Ge, substitutional gallium complexed with a hydrogen interstitial (Ga_Ge–H_i), lowest-energy configuration for each charge state; r²SCAN; V_rel (q = 0): 11.0 Å3; biaxial strain coefficient of the formation energy, (001) plane, tensile strain positive, charge state q = 0: -64 meV/%; lowest slope of formation energy vs. tensile strain among defect orientations, uniaxial stress along [110], charge 0: -41 meV/%; maximum ∂E_form/∂ε over orientations, uniaxial tension along [110] with lateral relaxation, charge state 0: -22 meV/%
the reaction SiH2I2* → SiHI2* + H* on Si-terminated CoSi2(111) precovered with 9.0 Cl per nm², 1.12 nm² cell; rev-vdW-DF2 (remark: the surface itself rearranges; the layer rearranges into a higher form than its reference, and a lower one may exist; may include a further rebuilding of the surface); Si-H separation at the saddle point for the dissociating bond: 2.11 Å; magnitude of the TS imaginary frequency with the slab atoms held fixed: 1005 cm-1; net atomic Bader charges summed over the adsorbate in the transition state: -0.19 e; zero-point energy contribution to the forward activation barrier: -0.11 eV
monoclinic BiSbTe3 (P2/m), substitutional tungsten impurity at the antimony site (W_Sb), atomically ordered alloy; r2SCAN+rVV10; shortest W–Te bond length, q = 0: 2.80 Å; distance of the W atom from the lattice site, charge 0: 0.18 Å
tetragonal Ta2Si (I4/mcm), suspended 0.48 nm diameter [110]-oriented nanowire, modeled as a periodic Ta6Si4 cell of 10 atoms; RPBE on rescaled r2SCAN geometries; largest local magnetic moment on any atom: 0.21 μ_B; lowest site magnetic moment (largest moment taken as positive): -0.14 μ_B; net magnetic moment per 10-atom cell (sum of atomic moments): 0.20 μ_B